Simulation summary

Task: estimate the r2SCAN+rVV10 result for rhombohedral HgTiO3 (mercury titanate) (R-3).
Answer: volume 12 Å3/atom